Calculated properties

Q: What does AM05 give for Y2La2GePTe2 (space group P2/m) (remark: doubtful: it includes the strain energy of another functional's geometry)?
A: The energy of mixing from La4GePTe2 and Y4GePTe2 in the P2/m structure is 25.28 meV/atom.